First-principles data

Si0.5Ge0.5(100), with OH on each dimer's Si and H on its Ge, on alternate sides of the row, reaction O-H* + WF6 → O-WF5* + HF (first ligand exchange), 1.22 nm² cell by rev-vdW-DF2//r2SCAN+rVV10 (remark: r2SCAN+rVV10 missed its lab check on barriers; one random arrangement of the alloy) => activation barrier from the adsorbed state 0.50 eV, transition state energy with respect to the isolated reactants 0.13 eV, reverse barrier from the adsorbed products 1.15 eV, overall activation energy, largest rise from any state to a later one, with desorption included 0.50 eV
pristine monoclinic ZrO<sub>2</sub>(-111), Cl atom (bonded to Ta, and to Zr of the surface; one of 2 alike) of intact adsorbed TaCl5, surface coverage 0.75 nm⁻² by r2SCAN on r2SCAN+rVV10 geometries => Q<sub>Bader</sub> of Cl (ground state) -0.62 e, Bader charge of Cl with the core hole (hole charge included) 0.03 e, adsorbate Bader electron gain in the core-hole state (overstates charge transfer) 0.18, range of initial-state Cl 2p3/2 core-level shifts among like atoms (max − min) 0.21 eV
ordered Hf<sub>0.5</sub>Zr<sub>0.5</sub>O<sub>2</sub> in No. 7, pair made of a F dopant on an O site and an Al dopant on a Hf site, polar orthorhombic phase, Hf and Zr in alternate (001) planes, charge +1, spin 1/2, on the O site with 2 Hf and 1 Zr at a mean 2.11 Å, about C1 symmetry, nucleus: Zr with 7 O at 2.02 to 2.43 Å, 2.43 Å from the atom with the most spin by DD-PBE0 on HSE06 geometries (remark: a lower, rearranged state exists) => quadrupolar coupling constant of ⁹¹Zr -51.3 MHz, net unpaired spin inside the atomic Voronoi polyhedron -0.008 electrons
monoclinic HfO2 in P21/c, In on Hf's site next to Mg on Hf's site, in its lowest form at each charge by DFT-HSE06 (remark: the pair may not be bound; its two charges lie on unlike sites or axes; not checked against measurements) => defect level E(-1/-3) − E<sub>v</sub>, hydrostatic strain with ΔV/V₀ = -1.5% 1.797 eV, defect level E(-1/-3) − E<sub>v</sub>, hydrostatic strain with ΔV/V₀ = +1.5% 1.719 eV, (-1/-3) charge transition level above the VBM at -2% biaxial strain in the (001) plane 1.880 eV, (-1/-3) charge transition level above the VBM at +2% biaxial strain in the (001) plane 1.685 eV, (-1/-3) charge transition level above the VBM at -1% strain under uniaxial stress along [100] 1.791 eV, (-1/-3) charge transition level above the VBM at +1% strain under uniaxial stress along [100] 1.722 eV